Task: estimate the r2SCAN+rVV10 result for a freestanding (101)-oriented ZrO2 thin film 12 cation layers thick, cut from the ferroelectric orthorhombic Pca2_1 phase (c as polar axis, F⁻ bound to the positive polar surface and F on O sites of the negative one, areal density 1 per 37 Å² each) (remark: not checked against measurements).
Answer: polar displacement in the film's middle as a share of the bulk's (along the bulk's direction) 106 %, polar displacement of the cations relative to the anions in the film's middle (in-plane magnitude) 0.209 Å and polar displacement of the cations relative to the anions in the film's middle (toward the positive face) 0.225 Å

Q: What does r2SCAN+rVV10 give for a free-standing (011) film of 8 cation layers cut from polar orthorhombic (Pca21) Hf0.5Zr0.5O2 (polar axis c, Hf and Zr in alternate planes, with 1 × (NH2⁻ added on the positive face and H⁺ added on the negative face) per 37 Å² cell) (remark: not checked against measurements)?
A: The polar displacement in the film's middle as a share of the bulk's (along the bulk's direction) is 106 %, the polar displacement of the cations relative to the anions in the film's middle (in-plane magnitude) is 0.216 Å and the polar displacement of the cations relative to the anions in the film's middle (toward the positive face) is 0.218 Å.

Task: estimate the r2SCAN+rVV10 result for a free-standing (011) film of 8 cation layers cut from polar orthorhombic (Pca21) HfO2 (polar axis c, with 3 H2O taken up on each face per 37 Å² cell) (remark: not checked against measurements).
Answer: polar displacement in the film's middle as a share of the bulk's (along the bulk's direction) 68 %, polar displacement of the cations relative to the anions in the film's middle (in-plane magnitude) 0.205 Å and polar displacement of the cations relative to the anions in the film's middle (toward the positive face) 0.073 Å